Calculated properties

Within PBEsol on r2SCAN+rVV10 geometries, a T-phase (P4mm) BaTiO3 (001) layer between two grounded Pt (001) contacts (N = 25 cation planes, BaO-ended film, epitaxially strained fcc Pt electrodes, abrupt interfaces, one polar domain) (remark: not checked against measurements) is found to have an out-of-plane electric field in the film (negative if it opposes the polarization) of 0.9 MV/cm.
Within r²SCAN, P(N)-Ca(Ga) in GaN (N↑ − N↓ equivalent to 0 μB at q = +1 and 1 μB at q = 0, higher-lying local minimum at q = 0) (remark: from an extrapolated curve; such values missed their lab check) is found to have a relaxation energy (charge +1, from the geometry of charge 0) of 1.74 eV and a relaxation energy (charge 0, from the geometry of charge +1) of 2.29 eV.